Calculated properties

LaPd2Au (space group Pmma, No. 51), (001) face, 20.5 Å film by vdW-DF => DOS within ~0.2 eV of E_F 0.377 states/eV per atom
indium bismuthide (InBi) (space group Pmmn, No. 59), (010) face, 8.5 Å film by HSE06 => DOS within ~0.2 eV of E_F 0.555 states/eV per atom
ZrNbNiSi2 (space group C2/m, No. 12), (100) face, 8.7 Å film by r2SCAN-L => DOS within ~0.2 eV of E_F 0.743 states/eV per atom
BaCu2Al (space group P63/mmc, No. 194), (10-10) face, 11.1 Å film by r2SCAN (remark: doubtful) => DOS within ~0.2 eV of E_F 0.447 states/eV per atom
Ni4Cu4Zn (space group I4/mmm) by r2SCAN => DOS within ~0.2 eV of E_F 0.788 states/eV per atom
La3Co (space group Pnma, No. 62), (001) face, 6.5 Å film by PBEsol => DOS within ~0.2 eV of E_F 1.451 states/eV per atom
Cr2Pt6B, (111) film, about 14 Å thick (on the ordered crystal's own axes) by r2SCAN => DOS within ~0.2 eV of E_F 0.884 states/eV per atom, spin polarization near E_F 46.34 %, maximum spin magnetic moment on a single atom 3.738 μB
YZn2Ga2 (space group I4/mmm, No. 139) by r2SCAN+D3(BJ)-ATM => DOS within ~0.2 eV of E_F 0.214 states/eV per atom
La2AsSe (space group P4/mmm, No. 123), (110) face, 12.1 Å film by r2SCAN+SOC (remark: doubtful) => DOS within ~0.2 eV of E_F 0.327 states/eV per atom
VPd5Cu4 (space group P4/mmm, No. 123), (101) face, 11.8 Å film by PBEsol => DOS within ~0.2 eV of E_F 0.639 states/eV per atom, maximum spin magnetic moment on a single atom 0.000 μB
VFeGa (space group I4mm, No. 107), (110) face, 18.1 Å film by r2SCAN+rVV10 => DOS within ~0.2 eV of E_F 0.696 states/eV per atom
BaPtAuBiSb (space group P21/m, No. 11), (010) face, 9.6 Å film by HSE06 => DOS within ~0.2 eV of E_F 0.319 states/eV per atom
Fe2Co3Ge (space group P-3m1), (10-10) surface, 3.4 Å film by PBEsol+SOC => DOS within ~0.2 eV of E_F 0.989 states/eV per atom, maximum spin magnetic moment on a single atom 2.936 μB, maximum absolute local orbital moment 0.067 μB
Zr2ZnAl, thin (010)-oriented layer, about 8 Å thick (on the ordered crystal's own axes), with Sn for the outermost Al by optB88-vdW => DOS within ~0.2 eV of E_F 1.180 states/eV per atom
Hf2GaN (space group R-3m, No. 166), (11-20) face, 7.9 Å film by BLYP => DOS within ~0.2 eV of E_F 0.524 states/eV per atom
TiWO3 (space group C2/m), (100) surface, 5.2 Å film by SCAN+rVV10 => DOS within ~0.2 eV of E_F 0.521 states/eV per atom
Hf5In (space group P-62m, No. 189) by r2SCAN+D3(BJ) => DOS within ~0.2 eV of E_F 0.651 states/eV per atom
AuInSb (space group P3m1), (11-20) surface, 10.1 Å film by LDA => DOS within ~0.2 eV of E_F 0.520 states/eV per atom
MgZrPd2 (space group Fm-3m, No. 225), (110) face, 9.2 Å film by PBEsol (remark: doubtful) => DOS within ~0.2 eV of E_F 0.696 states/eV per atom
Hf2Ni (space group I4/mcm, No. 140), (100) face, 9.5 Å film by r2SCAN => DOS within ~0.2 eV of E_F 1.411 states/eV per atom
Au3Ag2 (space group P4/m, No. 83), (110) face, 9.0 Å film by HSE06 (remark: doubtful) => DOS within ~0.2 eV of E_F 0.278 states/eV per atom
erbium (Er) (space group P63/mmc, No. 194) by r2SCAN => DOS within ~0.2 eV of E_F 5.443 states/eV per atom, mean Fermi speed 0.585 10⁵ m/s, spin polarization near E_F -82.01 %, maximum spin magnetic moment on a single atom 3.212 μB [experimental value: ordered moment 9 μB (hcp, for Er, neutron diffraction)]
AuCrTe2 (space group R-3m, No. 166) by PBEsol+SOC => DOS within ~0.2 eV of E_F 0.191 states/eV per atom, maximum spin magnetic moment on a single atom 3.043 μB, maximum absolute local orbital moment 0.058 μB
Sr2O5I (space group C2) by MS0 => DOS within ~0.2 eV of E_F 0.436 states/eV per atom
Y3NiIn5 (space group P-62m, No. 189) by vdW-DF-cx => DOS within ~0.2 eV of E_F 0.381 states/eV per atom
Hf2PdH2 (space group I4/mmm) by rev-vdW-DF2 => DOS within ~0.2 eV of E_F 0.685 states/eV per atom
Nb2Cu, thin (101)-oriented layer, about 8 Å thick, with Ag for the outermost Cu by r2SCAN => DOS within ~0.2 eV of E_F 1.095 states/eV per atom
WAl, thin (001)-oriented layer, about 12 Å thick ({100} on the underlying cubic axes) by optB88-vdW => DOS within ~0.2 eV of E_F 0.200 states/eV per atom
SrScPt2Zn (space group I-4m2, No. 119) by OFR2 => DOS within ~0.2 eV of E_F 0.507 states/eV per atom
Lu2BiO2 (space group I4/mmm), (101) surface, 10.9 Å film by rMS-RPBEl (remark: doubtful) => DOS within ~0.2 eV of E_F 0.079 states/eV per atom
Zr3Ti2Ag (space group P4/mmm, No. 123), (101) face, 11.9 Å film by vdW-DF2 => DOS within ~0.2 eV of E_F 1.214 states/eV per atom
ScAsTe (space group P4/nmm, No. 129), (100) face, 7.8 Å film by r2SCAN => DOS within ~0.2 eV of E_F 0.101 states/eV per atom